tetragonal NaInS₂ in No. 122 by r2SCAN+rVV10 => total magnetic moment per atom 0.00 Bohr magnetons per atom
Ga2Te in Pm by r2SCAN+rVV10 => total magnetic moment per atom 0.00 Bohr magnetons per atom
Sr3La2Sb4 in P41212 by HSE06 => total magnetic moment per atom 0.00 Bohr magnetons per atom
monoclinic SnMo₂O₅ in No. 15 by r2SCAN+rVV10 => total magnetic moment per atom 0.00 Bohr magnetons per atom
tetragonal Zr₂AgSi in No. 140 by r2SCAN (remark: the magnetic order is undecided) => total magnetic moment per atom 0.12 Bohr magnetons per atom
monoclinic CaTaCu₂As₃ in No. 5 by r2SCAN => total magnetic moment per atom 0.00 Bohr magnetons per atom
Be3Sb2P4 in P2221 by r2SCAN+rVV10 => total magnetic moment per atom 0.00 Bohr magnetons per atom
LaRh2 in I41/amd by r2SCAN => total magnetic moment per atom 0.00 Bohr magnetons per atom